ωB97M-V//ωB97X-D3(BJ) run on gas-phase dissociative electron attachment e⁻ + HfMe(NMe2) → HfMe⁻ + NMe2 (remark: not checked against measurements; the spin-orbit correction may lower a closed shell slightly too much) finished: thermodynamic threshold energy at 0 K = 3.95 eV
PBEsol (partly with r2SCAN force constants) + T-matrix and Boltzmann transport run on diamond cubic silicon, lithium at an interstitial site, charge state +1, free-carrier scattering neglected, defect concentration 1 × 10²⁰ cm⁻³ (remark: the same calculation in r2SCAN missed its lab check on dopants that give free carriers) finished: average phonon-defect scattering rate at 1 THz due to force-constant changes only = 0.0095 ns⁻¹, average phonon-defect scattering rate at 1.5 THz due to force-constant changes only = 0.055 ns⁻¹, average phonon-defect scattering rate at 2 THz due to force-constant changes only = 0.22 ns⁻¹, average phonon-defect scattering rate at 3 THz due to force-constant changes only = 5.0 ns⁻¹, average phonon-defect scattering rate at 4 THz due to force-constant changes only = 30 ns⁻¹, average phonon-defect scattering rate at 6 THz due to force-constant changes only = 63 ns⁻¹